First-principles data

[SG4] HfTiNi₂Cu₂Ga₂ in No. 115, neutral missing hafnium atom, 32-site supercell: density of states within about 0.4 eV of the Fermi level = 0.522 states/eV per atom
[DFT-r2SCAN] TaNbRu₄Rh₂ in No. 25, iridium atom occupying a ruthenium lattice site (site 4 of 4), 1 in every 16 substituted: density of states within about 0.4 eV of the Fermi level = 0.882 states/eV per atom
[DFT-r2SCAN] Mn₃FeCo₂Ni₁₀ in No. 69: density of states within about 0.4 eV of the Fermi level = 0.608 states/eV per atom, spin polarisation near the Fermi level = -47.25 %, largest spin moment on one atom = 3.613 μB
[HISS] CoAu₃Al₆ in No. 156: density of states within about 0.4 eV of the Fermi level = 0.165 states/eV per atom
[DFT (LDA)] TiW2NbSe8 in P-6m2: density of states within about 0.4 eV of the Fermi level = 0.372 states/eV per atom
[DFT-HSE06] Ta5Ru6Pt in C2/m: density of states within about 0.4 eV of the Fermi level = 0.351 states/eV per atom
[optB88-vdW] Hf₅TiCN₅ in No. 6, neutral carbon antisite on the nitrogen site (site 4 of 5), 24-site supercell: density of states within about 0.4 eV of the Fermi level = 0.296 states/eV per atom
[DFT-PBEsol] L12 TaCo₃ in No. 221, strontium atom occupying a tantalum lattice site, 1 in every 8 substituted: density of states within about 0.4 eV of the Fermi level = 1.247 states/eV per atom
[r²SCAN+SOC] MgLaPt₄Al₂ in No. 166, cadmium atom occupying an aluminum lattice site, 1 in every 8 substituted: density of states within about 0.4 eV of the Fermi level = 0.373 states/eV per atom
[BLYP] Ta₂W₃C₅ in No. 38: density of states within about 0.4 eV of the Fermi level = 0.495 states/eV per atom
[rVV10] AsP in P21/m: density of states within about 0.4 eV of the Fermi level = 0.177 states/eV per atom
[r²SCAN+SOC] Sc₂TiRh₅B₂ in No. 127, selenium atom occupying a boron lattice site, 1 in every 8 substituted: density of states within about 0.4 eV of the Fermi level = 0.317 states/eV per atom
[DFT-PBEsol] Cr₄Co₃IrC₂ in No. 8: density of states within about 0.4 eV of the Fermi level = 1.118 states/eV per atom, spin polarisation near the Fermi level = -5.97 %
[DFT-r2SCAN] Hf₂TaS₄Se₂ in No. 156, neutral selenium antisite on the tantalum site, 36-site supercell: density of states within about 0.4 eV of the Fermi level = 0.221 states/eV per atom
[DFT-r2SCAN] Pd₅Au₂Cu in No. 139, silver atom occupying a palladium lattice site (next to 4 Au and 8 Pd), 1 in every 20 substituted: density of states within about 0.4 eV of the Fermi level = 0.900 states/eV per atom
[DFT-HSE06] PdNiCuSn in No. 47, silver atom occupying a palladium lattice site, doped with 25% silver: density of states within about 0.4 eV of the Fermi level = 0.334 states/eV per atom
[DFT-PBEsol] MgHf₃Pd₁₂ in No. 123 (remark: doubtful): density of states within about 0.4 eV of the Fermi level = 0.401 states/eV per atom
[DFT-r2SCAN] MgY₂Ag in No. 225: density of states within about 0.4 eV of the Fermi level = 0.888 states/eV per atom
[DFT (LDA)] Ni3Ti-type TiPd₃, niobium atom occupying a titanium lattice site (site 1 of 2), 1 in every 12 substituted: density of states within about 0.4 eV of the Fermi level = 0.586 states/eV per atom
[DFT-r2SCAN] BaSr₃Pd in No. 221, cesium atom occupying a barium lattice site, 1 in every 8 substituted: density of states within about 0.4 eV of the Fermi level = 0.836 states/eV per atom
[r²SCAN+SOC] Pt₆AuGa in No. 123: density of states within about 0.4 eV of the Fermi level = 0.820 states/eV per atom
[DFT-r2SCAN] Re3SnS4Te4 in R3m: density of states within about 0.4 eV of the Fermi level = 0.395 states/eV per atom
[DFT-HSE06] Nb₁₃Rh₃ in No. 38, silver atom occupying a rhodium lattice site (next to 12 Nb and 2 Rh), 1 in every 6 substituted: density of states within about 0.4 eV of the Fermi level = 0.655 states/eV per atom
[GAM] Mn₂Co₂SiGe in No. 31 (remark: doubtful: the average over energy may be far from the value at the Fermi level itself, and can even change the other way): density of states within about 0.4 eV of the Fermi level = 0.477 states/eV per atom
[r²SCAN+rVV10] γ2-Mn₅Al₈, silver atom occupying a manganese lattice site (next to 6 Al and 6 Mn), 1 in every 10 substituted: density of states within about 0.4 eV of the Fermi level = 0.495 states/eV per atom, spin polarisation near the Fermi level = -28.01 %, largest spin moment on one atom = 3.531 μB
[r²SCAN+SOC] MoRu₆Al₅ in No. 71: density of states within about 0.4 eV of the Fermi level = 0.494 states/eV per atom
[DFT-r2SCAN] BaSr₃Ir₂O₉ in No. 164: density of states within about 0.4 eV of the Fermi level = 0.283 states/eV per atom, spin polarisation near the Fermi level = -87.52 %, largest spin moment on one atom = 1.157 μB
[DFT-r2SCAN] LuFe2 in P63/mmc, Ti substituting for Lu, 8.33% Ti (remark: doubtful): density of states within about 0.4 eV of the Fermi level = 0.930 states/eV per atom, spin polarisation near the Fermi level = -57.79 %, net spin moment of the cell = 44.15 μB, largest spin moment on one atom = 2.523 μB
[DFT-HSE06] La₆Bi₂AsTe₃ in No. 2, neutral missing tellurium atom (site 1 of 2), 36-site supercell: density of states within about 0.4 eV of the Fermi level = 0.394 states/eV per atom
[DFT-HSE06] Rh₂CuAl₈ in No. 12, neutral missing rhodium atom, 33-site supercell: density of states within about 0.4 eV of the Fermi level = 0.235 states/eV per atom
[DFT (LDA)] Mg₂InGa in No. 123, neutral missing gallium atom, 32-site supercell: density of states within about 0.4 eV of the Fermi level = 0.402 states/eV per atom
[DFT-r2SCAN] HfIr₂Zn in No. 225, gallium atom occupying a zinc lattice site, 1 in every 8 substituted (remark: doubtful): density of states within about 0.4 eV of the Fermi level = 0.391 states/eV per atom